{"formula": "MFM capacitor of tetragonal (P4mm) PbZr0.5Ti0.5O3 (001) with its Co-terminated CoAl(001) top and bottom electrodes shorted", "case": "17 cation planes thick, ending in (Zr,Ti)O2, ordered alloy, CsCl-type CoAl strained to fit the film, abrupt single-domain model, at the interface that the polarization points toward", "xc": "r2SCAN+rVV10", "remark": "not checked against measurements", "surface density of contacts between the film's O and the electrode's Co [per nm²]": 12.6, "shortest contact distance between film O and electrode Co atoms [Å]": 1.97, "average length of interfacial contacts between O atoms of the film and Co atoms of the electrode [Å]": 1.97, "surface density of contacts between the film's Ti and the electrode's Co [per nm²]": 12.6, "shortest contact distance between film Ti and electrode Co atoms [Å]": 2.58, "average length of interfacial contacts between Ti atoms of the film and Co atoms of the electrode [Å]": 2.58}